DFT results

At the r2SCAN+U level, Fe3CrO6 (R-3) shows a density of 5.22 g/cm³ and an energy above competing phases of 3 meV/atom.

According to GGA-PBE, the Ni-Rh compound Ni2Rh (Immm) has a density of 10.02 g/cm³, an energy above competing phases of 26 meV/atom, a cohesive energy of 5.05 eV/atom and a states at Fermi level of 1.01 per eV per atom.

According to GGA-PBE, CoSbAs (Fdd2) has a density of 7.89 g/cm³, an energy above competing phases of 7 meV/atom, a cohesive energy of 3.82 eV/atom and a states at Fermi level of 0.05 per eV per atom.

At the r²SCAN level, ReSiB (I4mm) shows a density of 11.40 g/cm³, an energy above competing phases of 302 meV/atom, a cohesive energy of 6.25 eV/atom and a states at Fermi level of 0.07 per eV per atom.

According to r²SCAN, LaAlH6 (lanthanum aluminum hydride) (R-3m) has a density of 3.70 g/cm³, an energy above competing phases of -52 meV/atom and a cohesive energy of 3.12 eV/atom.

According to r2SCAN+rVV10, TlLuF6 (thallium lutetium fluoride) (P-6m2) has a density of 9.18 g/cm³ and a cohesive energy of 4.71 eV/atom.

According to r2SCAN+U, CaMnO(AsO4) (C2/c) has a density of 4.31 g/cm³ and an energy above competing phases of -12 meV/atom.

At the r2SCAN+U level, Cr5O8 (chromium oxide) (P-1) shows a density of 5.06 g/cm³ and a states at Fermi level of 0.062 per eV per atom.

According to r²SCAN, Sr2CuF6 (strontium copper fluoride) (I4/mmm) has a density of 4.86 g/cm³, an energy above competing phases of 79 meV/atom and a cohesive energy of 4.79 eV/atom. When Sr2CuF6 (P-4b2) is measured, the density is 4.29 g/cm³ (powder, direct density measurement).

At the r²SCAN level, beta-MnNi shows a density of 7.57 g/cm³, a cohesive energy of 4.23 eV/atom and a states at Fermi level of 0.507 per eV per atom.

At the r²SCAN level, LiMgGaF6 (lithium magnesium gallium fluoride) (P42nm) shows a density of 3.78 g/cm³, an energy above competing phases of -19 meV/atom and a cohesive energy of 4.57 eV/atom.

At the r²SCAN level, Ba2FeH6 (Fm-3m) shows a density of 4.62 g/cm³, an energy above competing phases of -119 meV/atom and a cohesive energy of 3.07 eV/atom.

At the r2SCAN+U level, perovskite-type MgGeO3 (NM calculation) shows a density of 4.99 g/cm³. Experiment gives MgGeO3 (ilmenite, R-3) a density of 4.97 g/cm³.

According to GGA-PBE, the Rh-Bi compound RhBi3 (Pnma) has a density of 10.78 g/cm³, an energy above competing phases of 13 meV/atom, a cohesive energy of 3.47 eV/atom and a states at Fermi level of 0.549 per eV per atom. In experiments on RhBi3 (Pnma), the density is 11.34 g/cm³ (powder, 293 K, annealed at 250 C, immersion in CCl4).

According to r²SCAN, the Eu-Ni-Pt compound EuNi2Pt3 (P6/mmm) has a density of 14.17 g/cm³, an energy above competing phases of 19 meV/atom, a cohesive energy of 5.32 eV/atom and a states at Fermi level of 1.35 per eV per atom.

At the r²SCAN level, NaCl-type SnSe shows a density of 6.03 g/cm³, an energy above competing phases of 45 meV/atom, a cohesive energy of 3.30 eV/atom and a states at Fermi level of 0.01 per eV per atom. In the lab, SnSe (Pnma) shows a cohesive energy of 619 kJ/mol, or 3.21 eV per atom (heats of formation). In the lab, SnSe (orthorhombic, Pnma) shows a density of 6.18 g/cm³.